Simulation summary

Crystal, Symmetry, System, Theory, "E − E(P4/mmm, form 1) [meV per atom]"
BaCaZr2O6, Cmmm, -, rigid-ion Morse (force field), -8.69
L12 PdCu3, "Pm-3m, #221", "initially P4/mmm, polymorph 2", MEAM (force field), 3.33